RPBE on rescaled rev-vdW-DF2 geometries run on Sc in place of one Al atom in the top plane of the Al-terminated NiAl(100) surface (remark: the same calculation in rev-vdW-DF2 missed its lab check on pure metals; the clean slab may be magnetic) finished: substitution energy of Sc for Al relative to bulk Sc and bulk Al = -0.75 eV
r2SCAN+rVV10//rev-vdW-DF2 run on SiH3SiH2SiH2 adsorbed on Si-terminated CoSi2(111) precovered with 2.7 Me-amd per nm², 1.49 nm² cell, Me-amd: N,N'-dimethylacetamidinate (remark: the same calculation in rev-vdW-DF2 missed its lab check on clean surfaces; the layer has a lower arrangement that the search missed) finished: formation energy w.r.t. SiH₄(g) + H₂(g) = -0.78 eV
HSE06 on r2SCAN geometries run on a-InGaZnO₄ at a low density of 4.75 g/cm³, Ga atom (neighbours O at 1.79, 1.82, 1.83 and 1.85 Å; nearest metal Ga at 2.91 Å; 4.41 Å from the defect) at an O vacancy holding one H (charge 0; as H on metal; the missing O was bonded to 2 In and 1 Ga; nearest metals Ga at 1.8 Å, In at 2.3 Å, Zn at 2.9 Å, In at 3.0 Å and Ga at 3.1 Å) (remark: a learned potential made the glass; this form is never the stable one in HSE06) finished: atomic s spin population ρs in the PAW sphere = 0.004 electrons, spin-up minus spin-down p occupancy of the atom's PAW sphere = 0.005 electrons, d spin density integrated over the atom's PAW sphere = 0.001 electrons
harmonic transition-state theory on rev-vdW-DF2 run on Mo(C₆H₆)₂* dissociating to Mo(C₆H₆)* + C₆H₆* on Mo/Si-terminated tetragonal MoSi₂ (110) (remark: this method missed its lab check on barriers; DFT didn't follow the whole path) finished: base-10 logarithm of the forward reaction rate constant in s⁻¹ at 200 °C = 0.1, base-10 logarithm of the forward reaction rate constant in s⁻¹ at 300 °C = 2.2, base-10 logarithm of the forward reaction rate constant in s⁻¹ at 400 °C = 3.8, log10(k_rev/s⁻¹) at 300 °C, per site at unit coverages = -15.4, reactive sticking coefficient at 300 °C (log10) = -6.4
r2SCAN ΔSCF on r2SCAN+rVV10 geometries run on clean, distorted cubic TaN(100) surface, surface N atom (bonded to 5 Ta, and to Mo of the adsorbate; 0.6 Å below the adsorbate-free surface's top heavy atom) beside reacted MoOCl4 (split into Cl4Mo (on N and Ta) and O (on Ta)), coverage 0.65 per nm² (remark: its lab check passed, but had no case like this; the thin slab distorts; the surface is metastable, as it has a lower form; the slab is probably too thin, so it may be 0.4 eV off; other products may be lower) finished: N 1s binding energy (referenced to the Fermi level, calibrated to one measured line) = 398.08 eV, N 1s binding energy shift relative to the substrate peak = -0.34 eV, N 1s XPS shift due to initial-state effects, measured from the substrate's own peak = -0.43 eV, N 1s final-state shift vs. the substrate line = 0.09 eV
DFT-r2SCAN run on In₂O₃ with an amorphous structure, O atom (bonded to 4 In; 3.55 Å from the defect) at an O vacancy holding two H (charge +2; as one H on metal and a hydroxyl; the missing O was bonded to 4 In; nearest metals In at 2.0 Å, In at 2.3 Å, In at 2.4 Å, In at 2.9 Å and In at 4.0 Å) (remark: not checked against measurements; a learned potential made the glass; without the cell's charged background, about 0.2 eV higher per unit of positive charge; with the core hole its sign may differ) finished: initial-state ΔBE(O 1s) vs. the O mean in the defect-free film = 0.48 eV, initial-state O 1s core-level binding energy shift relative to the same atom in the defect-free structure = -0.01 eV
a mean-field microkinetic model on optB88-vdW//rev-vdW-DF2 (worse than guessing on published processes) run on thermal ALD of ScSi on Sc/Si-terminated ScSi(010) (axes c < a < b) from ScBr₃, then SiH₃Cl, doses: 10 Pa for 2 s then 100 Pa for 10 s, with 5 s purges (remark: this model missed its lab check; the model has no silicide that is richer in Si; some by-products' volatility is assumed; no growth of ScSi; that may be false, as this functional puts deposition too far uphill) finished: net growth per cycle (GPC) of Sc at 100 °C = 0.00 atoms/nm², net growth per cycle (GPC) of Sc at 200 °C = 0.00 atoms/nm², net growth per cycle (GPC) of Sc at 300 °C = 0.00 atoms/nm², net growth per cycle (GPC) of Sc at 400 °C = 0.00 atoms/nm²
TASK on r2SCAN+rVV10 geometries run on a shorted capacitor of polar (Pca21) Hf0.5Zr0.5O2 (001) between O-ended RuO2(100) electrodes, 8 cation planes thick, ordered alloy, rutile RuO2 strained to fit the film, abrupt single-domain model, polarization counted from cubic fluorite, with 1/2 O added and 1/2 H added for each outermost cation at its top interface, polarized toward the top interface (remark: not checked against measurements; sensitive to spin) finished: out-of-plane electric field Ez inside the film (negative if antiparallel to P) = 0.9 MV/cm
TASK on r2SCAN geometries run on zirconium-doped GaAs (F-43m) with a dopant concentration of 6.9×10²⁰ atoms/cm³ (3.12% of the gallium replaced), periodic array of neutral dopants, at the undoped r2SCAN lattice, no spin-orbit coupling (remark: not checked against measurements) finished: total moment μ_tot per dopant = 1 Bohr magnetons, on-site magnetic moment of zirconium = 0.62 Bohr magnetons, magnetic moment on the ligands of Zr = -0.10 Bohr magnetons
DFT-r2SCAN run on In-Zn-O in the amorphous phase (In:Zn at. ratio 1:2), O atom (bonded to 4 In at 2.22 to 2.47 Å), defect-free, quenched sample 7 (remark: such values missed their lab check; a learned potential made the glass) finished: electric quadrupole coupling constant C_Q of the O-17 nucleus = -1.91 MHz, asymmetry ηQ of the quadrupole coupling tensor = 0.57
r2SCAN on r2SCAN+rVV10 geometries run on OH-terminated amorphous HfO₂ (6.7 OH nm⁻²), Al atom (in CH4AlO; bonded to O and C, and to 2 O of the surface) of the adsorbed product of the step O-AlMe2* + H2O → O-AlMe(OH)* + CH4 (earlier: AlMe3 monomer binds at O-H and loses Me as CH4), coverage 0.84 per nm² (remark: one small patch, and a learned potential made the glass; the product may have lower forms) finished: ground-state Bader charge of Al = 2.41 e, Bader charge of Al with the core hole (hole charge included) = 2.73 e, Bader electron gain ΔN of the adsorbate in response to core ionization (overestimates the transferred charge) = 0.32
r2SCAN+rVV10 on rev-vdW-DF2 geometries run on pristine Cu(100), ordered monolayer of the alcohol C8H18O (R-OH → RO* + ½ H2, R = octyl), 5.26 molecules per nm², 2 per cell (remark: not checked against measurements) finished: energy of reaction per attached molecule starting from the unfunctionalised substrate and the gas (negative if downhill) = -1.26 eV, substrate work function before coating = 4.67 eV
r2SCAN+rVV10 run on amorphous SiO2 with 4.1 OH per nm², gain peak (mostly the Si-O stretch of O bonded to Hf and Si; the higher in wavenumber of 2 such) in the infrared difference spectrum (after less before, reacting groups only, field normal to the surface, 20 cm-1 line width) of the step (O)2HfCl2* + H2O → (O)2HfCl(OH)* + HCl (earlier: HfCl4 binds at O-H and loses Cl as HCl, then the grafted group loses Cl as HCl to another O-H), 1.5 nm² cell (remark: such values missed their lab check in r2SCAN+rVV10; one small patch, and a learned potential made the glass; the product may have lower forms) finished: ν̃_harm = 1134 1/cm
HSE06 on r2SCAN+rVV10 geometries run on polar orthorhombic (Pca21) HfO2 with Sr on 6.25% of the cation sites and W on 6.25% of the cation sites, stress-free, one quasi-random Hf28Sr2W2O64 cell, uniform polarization reversal with oxygen crossing the cation planes, through Pbcm (remark: not checked against measurements) finished: energy barrier to polarisation reversal, ΔEb = 169.8 meV per formula unit
RPBE//rev-vdW-DF2 run on Al(Me-amd)(C2H5) adsorbed on Al/Cu-terminated η2-CuAl(001) (axes b < c < a), Me-amd: N,N'-dimethylacetamidinate (remark: the same calculation in rev-vdW-DF2 missed its lab check) finished: formation energy (reference phases: Al(s), CH₄(g), NH₃(g), H₂(g)) = 5.36 eV
LAK ΔSCF on r2SCAN geometries run on amorphous In-Ga-Zn oxide (In:Ga:Zn = 4:1:1), Zn atom (neighbours O at 1.94, 1.96 and 2.22 Å; H at 1.60 Å; nearest metal In at 2.79 Å; 1.6 Å from the defect) at an O vacancy with one H 2.9 Å away (charge -1; as H on metal; the missing O was bonded to 3 In and 1 Zn; the metals nearest to the vacant site are In at 1.9 Å, In at 2.1 Å, Zn at 2.2 Å, In at 2.2 Å and In at 3.6 Å) (remark: not checked against measurements; a learned potential made the glass; it may ionize in a larger cell; metals trap two of the electrons, and in HSE06 such forms are almost never as stable as charge +1; without the cell's charged background, about 0.2 eV higher per unit of positive charge) finished: Zn 2p core-level shift (CLS) from the mean Zn binding energy in the pristine film = -0.03 eV